We ran DSH on a neutral aluminum-on-gallium antisite defect (next to 4 N) in rhombohedral AlGa5N4P2 (R3, #146) (periodic cell with 24 atoms) and found that its calculated maximum gap around the Fermi energy is 1.667 eV and its calculated E_LUMO − E_HOMO is 1.667 eV. We ran HSE06+D3(BJ) on a beryllium dopant on a silicon site in orthorhombic SiSe2 (Ibam, #72) (1 out of 12) and found that its calculated maximum gap around the Fermi energy is 2.389 eV and its calculated E_LUMO − E_HOMO is 0.151 eV. In experiments on undoped SiSe2 (phase not stated), the band gap is 2.4 eV. We ran r2SCAN on a neutral hydrogen interstitial defect in hexagonal Zn3S2Se (P63mc, #186) (periodic cell with 48 atoms) and found that its calculated maximum gap around the Fermi energy is 2.085 eV and its calculated E_LUMO − E_HOMO is 0.000 eV. When a zirconium dopant on a lanthanum site in hexagonal YLaO3 (P-6m2, #187) (1 out of 6) is calculated with r²SCAN+SOC, the calculated maximum gap around the Fermi energy is 2.314 eV and the calculated E_LUMO − E_HOMO is 0.000 eV. We ran DD-RSH-CAM on a barium dopant on a strontium site in double perovskite TaAlSr2O6 (1 out of 8) and found that its calculated maximum gap around the Fermi energy is 6.683 eV and its calculated E_LUMO − E_HOMO is 6.683 eV. When a magnesium dopant on an aluminum site in orthorhombic AlInCu2O4 (Imm2, #44) (1 out of 4) is calculated with HSE06 (remark: doubtful: a hybrid seldom loses a moment, so this one has probably kept a false state from its start), the calculated maximum gap around the Fermi energy is 1.963 eV, the calculated E_LUMO − E_HOMO is 0.000 eV, the total spin magnetic moment of the cell is 0.000 μ_B and the largest atomic spin magnetic moment is 0.193 μ_B. We ran QSGW on a chlorine dopant on a fluorine site in cubic VHfF6 (Fm-3m, #225) (16.7% Cl doping) and found that its calculated maximum gap around the Fermi energy is 7.057 eV and its calculated E_LUMO − E_HOMO is 7.057 eV. When rhombohedral ordered Mg0.2Zn0.8O (R3m, #160) is calculated with HSE06, the calculated maximum gap around the Fermi energy is 2.687 eV and the calculated E_LUMO − E_HOMO is 2.687 eV. Experiment gives Mg0.2Zn0.8O (alloy, wurtzite, P63mc) an optical gap of 3.75 eV (film, 300 K, nominal composition, Mg fraction 0.1725 by EDX, Tauc plot of absorption).